Simulation summary

* perfect face-centred cubic Cu, mode I loading normal to (410) at 0 K, fixed cross-section, no shear, slip suppressed by the minimum cell size, tension positive: RPBE σ_nn(ε = 0%) -0.1 GPa, σ_nn(ε = 3%) 4.2 GPa, σ_nn(ε = 6%) 7.8 GPa, σ_nn(ε = 9%) 10.8 GPa, σ_nn(ε = 12%) 13.2 GPa, σ_nn(ε = 15%) 15.0 GPa